When BiZnO2Cl (P21/m) is calculated with HSE06+D3, the E_f is -1.35 eV/atom.
We ran r2SCAN on C20Sb3O2F5 (P1) and found that its E_f is -0.69 eV/atom.
We ran r2SCAN on yttrium fluoride (YF3) (Pmmn) and found that its E_f is -4.32 eV/atom. When YF3 (orthorhombic, Pnma) is measured, the formation enthalpy is -1718 kJ/mol, or -4.451 eV/atom.
When CsPS3 (C2221) is calculated with r2SCAN+rVV10, the E_f is -0.83 eV/atom.
We ran PBE on tin monosulfide (SnS) (P4/nmm) and found that its E_f is -0.33 eV/atom. When SnS (Pnma) is measured, the formation enthalpy is -100 kJ/mol, or -0.5182 eV/atom (298 K).
When Li2MnF4 (P21/c) is calculated with r2SCAN+U, the E_f is -3.03 eV/atom.
We ran PBE on Ta4Fe7Si6 (Im-3m) and found that its E_f is -0.51 eV/atom.
When α-manganese(II,III) oxide is calculated with HSE06, the E_f is -1.97 eV/atom. When Mn3O4 (I41/amd) is measured, the formation enthalpy is -1386.6 kJ/mol, or -2.053 eV/atom (298 K).